bare monoclinic HfO2(001), ordered monolayer of the phosphonic acid C11H25O3P (R-PO(OH)2 → RPO3H* + H*, R = undecyl, H* on a surface anion), 3.79 molecules per nm², 1 per cell / rev-vdW-DF2 (remark: this kind of calculation missed its lab check; such changes were mostly too negative; includes a rearrangement of the surface) / ΔΦ (vacuum level shift, no band bending): -1.50 eV
wurtzite AlN with 83.3% Ga on the cation sublattice, stress-free, one quasi-random Ga40Al8N48 cell / r²SCAN+rVV10 / Q_Bader(Ga), mean: 1.67 e / Q_Bader(Al), mean: 2.50 e / Q_Bader(N), mean: -1.80 e
dissociative attachment of a free electron to ZnHBr (gas phase, products ZnH⁻ and Br) / ωB97M-V//ωB97X-D3(BJ) (remark: not checked against measurements) / thermodynamic threshold (T = 0 K): 3.19 eV
the 180° domain wall on (110) in polar orthorhombic (Pca21) Hf0.75Zr0.25O2, with the tetragonal pattern kept and the polar layers in register, cations ordered with one Zr in each 12-atom cell / r²SCAN+rVV10 (remark: not checked against measurements; the cell's two walls differ) / DW energy: 368.8 mJ/m² / barrier for the whole wall to move one step, with oxygen staying in its cation tetrahedron: 63.4 mJ/m² / threshold field Eth for barrierless rigid DW displacement at 0 K, O ions remaining in their cation tetrahedra: 3.9 MV/cm
amorphous InGaZnO4, Zn atom (bonded to 4 O; 3.82 Å from the defect) at interstitial H (charge -1; as a hydroxyl; nearest metals Zn at 2.4 Å, Ga at 2.4 Å, Zn at 2.7 Å, In at 3.1 Å and In at 3.3 Å) / r²SCAN (remark: not checked against measurements; a learned potential made the glass; metals trap two of the electrons, and in HSE06 such forms are almost never as stable as charge +1; includes a lasting rearrangement of the glass; without the cell's charged background, about 0.2 eV higher per unit of positive charge; with the core hole its sign may differ) / initial-state Zn 1s core-level binding energy shift relative to the Zn average in the defect-free film: -0.36 eV / initial-state Zn 1s core-level binding energy shift relative to the same atom in the defect-free structure: 0.00 eV
CH2NC(CH3)NC(ads) → CHNC(CH3)NC(ads) + H(ads) on the Co(0001) surface / harmonic transition-state theory on rev-vdW-DF2 (remark: this method missed its lab check on barriers) / log₁₀ of the forward rate constant kf (s⁻¹) at 200 °C: 10.2 / log₁₀ of the forward rate constant kf (s⁻¹) at 300 °C: 10.7 / log₁₀ of the forward rate constant kf (s⁻¹) at 400 °C: 11.1 / log10(k_rev/s⁻¹) at 300 °C, per site at unit coverages: 7.8
Hf(NH)Br adsorbate on the Hf/N-terminated HfN(100) facet / RPBE//rev-vdW-DF2 (remark: the same calculation in rev-vdW-DF2 missed its lab check; the program warned about an electronic state) / energy of formation from Hf(s), HBr(g), NH3(g) and H2(g): -2.52 eV
unsupported 6-cation-layer HfO2 (101) slab cleaved from the tetragonal P42/nmc phase, indexed on a 3.6 × 3.6 × 5.2 Å cell, bare, doped with 1 Ba for Hf and 1 O vacancy per 45 Å² cell, dopants in the middle layers / one-shot HSE06 on r²SCAN+rVV10 orbitals and geometries (remark: not checked against measurements; includes the doped film's leaving its phase) / solution energy (taking up rock-salt BaO and giving off monoclinic HfO2): -0.219 eV per Ba
alpha-gallium oxide in No. 167, Mn_Ga / r²SCAN with HSE06 band edges (remark: a charge may not be stable; the carriers may be the host's own; this method missed its lab check) / most positive thermodynamically stable charge state: 3 e
an isolated pair of neutral Ti and Pb atoms, lowest electronic state found, classical scattering by the repulsive part of the potential, by centre-of-mass energy / scalar-relativistic r²SCAN (remark: not checked against measurements) / diffusion cross section at 100 eV: 4.95 Å² / diffusion cross section at 300 eV: 3.03 Å² / diffusion cross section at 1000 eV: 1.63 Å² / diffusion cross section at 3000 eV: 0.869 Å²
a-Al2O3/a-In3GaZn2O8 stack, Al atom (bonded to 4 O at 1.73 to 1.77 Å; 0.5 Å into the amorphous In3GaZn2O8 from the interface) in a stack / HSE06 ΔSCF (remark: atoms' shifts narrowly missed their lab check; one small model of the interface; the frozen core made Al's shifts 12% off in test molecules; includes this model's interface dipole) / Al 2p core-level shift with respect to the mean binding energy in the a-Al2O3 interior: -0.94 eV
neutral Rb atom interacting with a neutral Ag atom in vacuum, lowest electronic state found, the interaction energy over the bare nuclei's repulsion / scalar-relativistic r²SCAN (remark: not checked against measurements) / screening function at r = 0.7 Å: 0.0242 / screening function at r = 0.8 Å: 0.0169 / screening function at r = 0.9 Å: 0.0116 / screening function at r = 1 Å: 0.00795 / screening function at r = 1.1 Å: 0.00553 / screening function at r = 1.2 Å: 0.00391
gas-phase reaction ZrF4(thf) → ZrF4 + THF, thf: tetrahydrofuran / a collision-limit estimate on PBE0-D3(BJ) (remark: not checked against measurements) / log₁₀ of the upper-bound high-pressure-limit rate coefficient in s⁻¹ at 200 °C: 7.9 / log₁₀ of the upper-bound high-pressure-limit rate coefficient in s⁻¹ at 300 °C: 9.6 / log₁₀ of the upper-bound high-pressure-limit rate coefficient in s⁻¹ at 400 °C: 10.7
Ru(0001) (clean surface), W atom (bonded to 5 Cl, and to 3 Ru of the surface) of intact adsorbed WCl5, coverage 0.99 per nm² / r²SCAN ΔSCF on r²SCAN+rVV10 geometries (remark: not checked against measurements; at best metastable, as a reacted form is lower; about the mean of a spin-split line; less sure for a transition metal in a compound) / W 4f7/2 binding energy shift relative to W bonded to 6 F in gas-phase WF6, with the work function of the adsorbate-free surface added: -8.71 eV / initial-state contribution to ΔCEBE(W 4f7/2) w.r.t. W bonded to 6 F in an isolated WF6 molecule, with the work function φ of the adsorbate-free slab added: -4.36 eV / screening contribution ΔE_scr to the W 4f7/2 XPS shift from W with 6 F nearest neighbours in WF6 vapour, after adding the surface's pre-adsorption work function: -4.35 eV
D024 TiNi3, r2SCAN structure / r²SCAN + Boltzmann transport with a constant mean free path (remark: this method missed its lab check; the bands' parts of the mean Hall coefficient nearly cancel, so unequal scattering could change even its sign) / apparent carrier concentration from the magnitude of the mean Hall coefficient at 295 K: 1.42 ×10²² cm⁻³ / 295 K Hall mobility per nm of MFP: 0.907 cm²/Vs
ordered Hf0.5Zr0.5O2 in No. 7, Cu_Hf, net spin 1 μB at charge -2 and 0 μB at charge -3 / DD-r²SCAN (remark: such barriers missed their lab check, and real ones can be far lower) / classical electron-capture energy barrier from the crossing of the configuration-coordinate curves, initial charge -2: 0.20 eV / Eb (Marcus), electron capture, q = -2: 0.07 eV
neutral Ru atom interacting with a neutral Xe atom in vacuum, lowest electronic state found, classical scattering by the repulsive part of the potential, by centre-of-mass energy / scalar-relativistic ωB97M-V (remark: not checked against measurements) / diffusion cross section at 100 eV: 5.51 Å² / diffusion cross section at 300 eV: 3.55 Å² / diffusion cross section at 1000 eV: 1.98 Å² / diffusion cross section at 3000 eV: 1.07 Å²
AlF3 bulk in R-3c, etch reaction AlF3(s) + Hhfac(g) → AlF2(hfac)(g) + HF(g) / RPBE//r²SCAN+rVV10 (remark: only r2SCAN+rVV10 has a lab check's verdict) / net reaction energy per atom removed: 1.16 eV
2H-MoS2 (P63/mmc) substitutionally doped with niobium to 3.7×10²⁰ cm⁻³ (2% of the molybdenum sites), bulk layered crystal, periodic array of neutral dopants, at the undoped r2SCAN+rVV10 lattice, no spin-orbit coupling / r²SCAN on r²SCAN+rVV10 geometries (remark: the same calculation in HSE06 missed its lab check) / plasma effective mass of holes (undoped host, rigid bands, same carrier density): 0.785 m₀ / unscreened ħω_p (undoped host, rigid bands, same hole concentration): 0.805 eV
h-boron nitride in No. 194, Co_i / HSE (remark: a lower state may be missing; less sure for a partly filled d or f shell; the host's gap may be too narrow; this method missed its lab check) / trap level Et − Ev (+/0): 4.31 eV / trap depth Ec − Et (+/0): 1.20 eV / trap level Et − Ev (0/−): 4.82 eV / trap depth Ec − Et (0/−): 0.69 eV
gaseous GaH2(OMe)⁺, doublet, cation of: dihydrido(methoxo)gallium / ωB97X-D3(BJ) / Ga Hirshfeld charge: 0.71 e / stockholder (Hirshfeld) charge on each H atom attached solely to the central Ga: -0.04 e / sum of Hirshfeld atomic charges over the OCH3 ligand: 0.36 e / Hirshfeld ρs(Ga): 0.01 / Hirshfeld spin population per terminal H on the central Ga: 0.01 / integrated spin density on the MeO moiety (Hirshfeld partitioning): 0.96
dissociation step *Ti(NH)Cl3 → *TiCl3 + *NH on the (100) facet of TiN terminated by both N and Ti / optB88-vdW//rev-vdW-DF2 (remark: this method puts whole depositions too far uphill) / reaction energy with each species adsorbed separately: 1.94 eV
bare (101) surface of anatase TiO2, ordered monolayer of the amine C12H27N (R-NH2 → RNH2*, R = dodecyl), 3.45 molecules per nm², 2 per cell / r²SCAN+rVV10 on rev-vdW-DF2 geometries (remark: this kind of calculation missed its lab check; such changes were mostly too negative) / ΔΦ (vacuum level shift, no band bending): -2.29 eV
neutral S atom interacting with a neutral Ge atom in vacuum, lowest electronic state found, relative to the separate atoms / scalar-relativistic CCSD(T) (remark: not checked against measurements) / potential energy of interaction with the atoms 1.1 Å apart: 50.26 eV / potential energy of interaction with the atoms 1.2 Å apart: 31.11 eV / potential energy of interaction with the atoms 1.3 Å apart: 17.85 eV / potential energy of interaction with the atoms 1.4 Å apart: 8.835 eV / potential energy of interaction with the atoms 1.5 Å apart: 2.860 eV / potential energy of interaction with the atoms 1.6 Å apart: -0.972 eV
Si(100)-2×1 fully terminated by H–Si–Si–H dimers, reaction Si-H* + ZrCl4 → Si-Cl* + ZrHCl3 (ligand's swap with surface hydrogen), 1.18 nm² cell / r²SCAN+rVV10 / ZPVE correction to ΔE‡ referenced to the adsorbed reactants: -0.02 eV / change in zero-point energy from the separated reactants to the transition state: -0.01 eV / ΔZPE of adsorption prior to reaction: 0.01 eV / ZPE(separated products) − ZPE(separated reactants): -0.05 eV
chlorinated α-Al2O3(0001), with 5.1 terminal Cl and 5.1 bridging OH per nm², surface Al atom (bonded to 6 O; 3.6 Å below the surface's top heavy atom; one of 14 alike) / r²SCAN ΔSCF on r²SCAN+rVV10 geometries (remark: its lab check passed, but had no case like this) / Al 2p3/2 core-level shift with respect to the substrate line: -0.26 eV / initial-state component of the Al 2p3/2 binding energy shift with respect to the substrate line: -0.36 eV / final-state contribution to the Al 2p3/2 core-level shift relative to the substrate peak: 0.10 eV
Ir(CH2CHCH2)(CO)3* + O* -> Ir(CH2CHCH)(CO)3* + OH* on Ir (111) / optB88-vdW//rev-vdW-DF2 (remark: the same calculation in rev-vdW-DF2 missed its lab check; a bond is so stretched that an adsorbate may be little more than its pieces; a ligand is bound by another atom than usual) / transition-state energy relative to the separately adsorbed reactants: 1.45 eV
rutile tin dioxide, migration of the chlorine interstitial, path: the lowest for long-range travel along one line, charge +1 / r²SCAN (remark: a rival form or path lies close; not checked against measurements) / volume of migration, defined as +∂Em/∂p: -0.1 Å³ / biaxial strain sensitivity of the activation energy for migration, (001) plane, tension positive: -109 meV/% / smallest signed change in migration barrier per unit tensile strain over all orientations, uniaxial stress along [100]: -55 meV/% / (∂Em/∂ε)_max over orientations, uniaxial stress along [100], tension positive: 11 meV/%
non-crystalline In-Ga oxide of metal composition In:Ga = 3:1, In atom (bonded to 5 O; 3.00 Å from the defect) at an O vacancy holding one H (charge -1; as H on metal; the missing O was bonded to 1 In and 2 Ga; nearest metals Ga at 1.7 Å, Ga at 1.9 Å, In at 2.0 Å, In at 3.2 Å and Ga at 3.2 Å) / r²SCAN (remark: not checked against measurements; a learned potential made the glass; it may ionize in a larger cell; metals trap two of the electrons, and in HSE06 such forms are almost never as stable as charge +1; without the cell's charged background, about 0.2 eV higher per unit of positive charge; with the core hole its sign may differ) / initial-state In 1s core-level binding energy shift relative to the In average in the defect-free film: -0.57 eV / initial-state In 1s core-level binding energy shift relative to the same atom in the defect-free structure: -0.22 eV
monoclinic Hf0.5Zr0.5O2 (P21/c) alloyed with Y and Ta at 6.25% and 6.25% of the metal sites, respectively, stress-free, one quasi-random Hf14Zr14Y2Ta2O64 cell / GGA-PBEsol / mean strain-clamped static permittivity, electronic plus ionic: 19.9 / minimum principal static dielectric constant (clamped, constant strain): 16.2 / middle principal static relative permittivity at fixed strain: 20.7 / maximum principal value of the clamped static dielectric tensor (constant strain): 22.7
CH3C(N)NCCH2 adsorbed on Cu(111) / optB88-vdW//rev-vdW-DF2 (remark: the same calculation in rev-vdW-DF2 missed its lab check) / formation energy relative to CH4(g), NH3(g) and H2(g): 6.20 eV
an adatom of Hf on free-standing monolayer 2H-MoTe2 / HSE (remark: such values missed their lab check) / trap level Et − Ev (2+/+): -0.21 eV / trap depth Ec − Et (2+/+): 1.78 eV / Fermi-level position of the +2/+1 charge-state transition, with the vacuum level as zero: -5.43 eV